First-principles data

formula, symmetry, case, method, remark, result
Mo3Ir2Ni, P-6m2, -, r²SCAN, -, cell volume per atom 14.3 Å^3/atom
triclinic C15H15N3O2, P-1, at 3 GPa, HSE06+D3(BJ), -, calculated energy band gap 1.75 eV
triclinic C14N2H6TeSe, P1, -, LDA, doubtful: it includes the strain energy of another functional's geometry, formation enthalpy 0.13 eV per atom
Be3Zn3Se4Te2, P3m1, -, GGA-PBEsol, -, ρ_calc 5.135 g/cm³; avg. NN distance rNN 2.338 Å; unit-cell parameter a 3.924 Å; lattice parameter c 19.26 Å; average distance from the Be site to its 4 nearest neighbors 2.348 Å
Nd2MnReSi2, P-4m2, on the lattice of Nd2MnReGe2, GGA-PBEsol, -, net magnetization 1.59 μB/atom
rhombohedral In5NSb4, R3m, -, AM05, -, calculated energy band gap 0.00 eV
orthorhombic intermetallic CoPd5Ni6, Pmm2, -, MACE-MPA-0 (machine-learned potential), -, softest optical mode frequency at q = 0 (negative if unstable) 35.73 cm⁻¹
orthorhombic intermetallic Fe4CoNi2, Fmm2, +2% biaxial strain parallel to (001), HSE06, -, net magnetization 2.15 μB/atom
orthorhombic YScTi2V2Ir4, C222, -, r²SCAN, -, mean density of states in a window of roughly ±0.2 eV centred on EF 0.703 states/eV per atom
trigonal intermetallic PtCuNi, P3m1, -, HSE06, -, mean density of states in a window of roughly ±0.2 eV centred on EF 0.247 states/eV per atom; spin polarisation near the Fermi level 9.29 %; largest atomic spin magnetic moment 1.287 Bohr magnetons
orthorhombic lead tin sulfide Pb2SnS3, Amm2, -, r2SCAN+rVV10, -, electron effective mass m* 0.24 m0
rhombohedral zinc tin bromide ZnSnBr6, R-3, -, PET-MAD-S 1.6 (machine-learned potential), -, cell volume per atom 27.8 Å^3/atom
MgSiB4, P6/mmm, -, RPA@r2SCAN, -, formation enthalpy 0.20 eV per atom
monoclinic C2P2O6S2, C2/c, at 6 GPa, LDA, doubtful, electron effective mass m* 1.05 m0
monoclinic intermetallic Y4CoNi3Sn2, Cm, -0.5% biaxial strain parallel to (010), PET-MAD-S 1.6 (machine-learned potential), -, E_strain 0.367 meV atom⁻¹; ⟨σ∥⟩ (tension positive) -0.558 GPa
monoclinic Ca2CPNIBr, Pm, -, HSE06, -, calculated energy band gap 3.61 eV